Computed values

Q: What does PET-OMat-S (machine-learned potential) give for neutral N_i in rhombohedral Ag6Cu (R-3, no. 148) (28-atom cell, Cu-rich)?
A: The formation energy is 2.5 eV.

Task: estimate the PET-OMat-S (machine-learned potential) result for neutral Al_Fe (site 2 of 2) in hexagonal Fe6AlGe (P-6m2, no. 187) (24-atom cell, from the pure elements).
Answer: formation energy -0.1 eV

Task: estimate the PET-OMAD-S (machine-learned potential) result for a neutral Pt-on-As antisite (site 2 of 2) in CaPtAs (P-6m2) (36-atom cell, from the pure elements).
Answer: formation energy 1.4 eV

Q: What does r2SCAN+SOC give for neutral As_i in tetragonal SrPtCuAs2 (P4/nmm, no. 129) (30-atom cell, from the pure elements) (remark: doubtful: it includes the strain energy of another functional's geometry)?
A: The formation energy is 1.9 eV.